First-principles data

r2SCAN+U run on VTiNaO4 [No. 4] finished: volumetric mass density = 4.27 g/cc, E_hull (compound itself excluded from the hull) = 28 meV atom⁻¹